Simulation summary

| crystal | system | method | remark | common logarithm of the fraction of sites occupied by the intact molecule at equilibrium at 400 °C, disregarding reactions |
|---|---|---|---|---|
| a-SiO2 with a surface OH coverage of 4.1 per nm² | WF6 adsorbed on a full inhibitor layer of (dimethylamino)trimethylsilane (bound by SiMe3(NMe2) + H* → SiC3H9* + C2H7N; 2.8 per nm²), supercell area 1.45 nm², p_gas = 10 Pa | transition-state theory on rev-vdW-DF2//r²SCAN+rVV10 | not checked against measurements; one patch of a glass that a learned potential made; the slab has a lower form; with estimated vibrations | -10.5 |